Computed values

With HSE06 without spin-orbit coupling, at 300 K, we obtain for chalcopyrite CuGaS$_{2}$ (carriers: holes) a HSE06 hole DOS effective mass without spin-orbit coupling of 0.84 m_0.